## α-cristobalite SiO2(101) with 4.9 single silanols per nm², band of the Si-O stretch of OH bonded to Si (mixed with the bend of OH bonded to Si; motion of the slab's own bonds; 10 modes per cell) at the reacting site before the step O-H* + HfCp2Cl2 → O-Hf(C5H5)2Cl* + HCl, 1.6 nm² cell
r²SCAN+rVV10 results
remark: such values missed their lab check in r2SCAN+rVV10
harmonic vibrational frequency (intensity-weighted average): 922 cm⁻¹
harmonic frequency with H replaced by D: 879 cm⁻¹